First-principles data

* Ge2ClF3 (P212121): DFT (r2SCAN) net spin moment 0.00 Bohr magnetons per atom
* Mn3NbSiZr (P-3m1): DFT (r2SCAN) net spin moment 0.30 Bohr magnetons per atom